Simulation summary

We ran PBEsol ΔSCF on r²SCAN+rVV10 geometries on a surface Co atom (bonded to 9 Co, and to P of the adsorbate; 0.1 Å above the adsorbate-free surface's top heavy atom) beside reacted PH3 (split into PH2 (on Co) and H (on Co)) on bare Co(0001) slab (surface coverage 1.19 nm⁻²) (remark: its lab check passed, but had no case like this; its calibration, in a metal, may not carry over; other products may be lower; about the mean of a spin-split line) and found that its cobalt 2p3/2 electron binding energy below the Fermi level after calibration against a single experimental peak is 778.28 eV.